r2SCAN+rVV10 run on cubic Ti3Mo5 in Im-3m, No. 229 finished: calculated energy gap = 0.0 eV
OFR2 run on trigonal La3O8 in P-31m, No. 162 finished: density of states within about 0.4 eV of the Fermi energy = 1.584 states/eV per atom